When the N_O–Al_Zr pair in HZO (Pc) (polar orthorhombic phase, Hf and Zr in alternate (001) planes, charge +3, spin 1/2, on the O site with 1 Hf and 2 Zr at a mean 2.11 Å, about C1 symmetry, nucleus: Zr with 7 O at 2.09 to 2.30 Å, 3.01 Å from the atom with the most spin) is calculated with DD-PBE0 on HSE06 geometries, the ⁹¹Zr quadrupole coupling constant CQ is 21.9 MHz and the spin density integrated over the atom's Voronoi cell is 0.002 electrons.
We ran r²SCAN on HSE06 geometries on Si on Zr's site next to interstitial O in monoclinic ZrO2 (P21/c) (charge +1, spin 1/2, about C1 symmetry, nucleus: Zr with 8 O at 2.04 to 2.71 Å, 2.71 Å from the atom with the most spin) and found that its ⁹¹Zr quadrupole coupling constant CQ is -58.3 MHz and its spin density integrated over the atom's Voronoi cell is -0.003 electrons.